First-principles data

Crystal; Symmetry; System; Method; Result
Rh5Co; P4/mmm; -3% uniaxial strain along [001]; DFT (PBEsol); "a-axis lattice constant 2.688 Å; lattice constant c 10.73 Å; density ρ 12.29 g/cc; mean nearest-neighbor separation 2.587 Å; shortest bond length from Co to its first coordination sphere 2.527 Å; maximum first-shell bond length around cobalt 2.688 Å"
Ge1 Hf3 O8; No. 121; -; SevenNet-l3i5+D3(BJ) (machine-learned potential); "isotropic shear modulus μ (Hill approximation) 34.53 GPa; Young's modulus (Voigt–Reuss–Hill average) 98.37 GPa; elastic tensor component C11 342.7 GPa; elastic tensor component C12 232.2 GPa; elastic tensor component C13 127.0 GPa; elastic tensor component C33 320.1 GPa"